First-principles data

HSE06 predicts that Cd2SrBr6 in C2/m has a calculated minimum direct band gap of 4.18 eV.
HSE06 gives Cs2CeB6O12 in R-3 a calculated minimum direct band gap of 4.11 eV.
r2SCAN+rVV10 predicts that CdCa3S4 in C2/m has a calculated minimum direct band gap of 3.19 eV.
HSE06 gives TlSbO3 in P-31c a calculated minimum direct band gap of 3.22 eV.